We ran r2SCAN+D4 on lithium copper tungsten selenide (LiCuWSe$_{4}$) in I222, orthorhombic (remark: or more) and found that its m$_{h}$* along the heaviest direction is 50 m0.
When Ba1 F1 N3 in P4/nmm, tetragonal is calculated with r2SCAN, the volumetric mass density is 3.97 g/cc, the decomposition energy (negative if stable) is 58 meV atom⁻¹ and the cohesive energy is 4.86 eV per atom.